First-principles data

r²SCAN with the coupling to phonons run on trigonal Cu2 Ge2 Li1 Y1 in P3̄m1, no. 164 finished: Sommerfeld coefficient γ (r2SCAN, SOC-corrected where applicable) = 7.00 mJ/(mol K²)
r²SCAN with the coupling to phonons run on KSc3Se4 in R-3m, spin-orbit: if heavy finished: Sommerfeld coefficient γ (r2SCAN, SOC-corrected where applicable) = 16.58 mJ/(mol K²)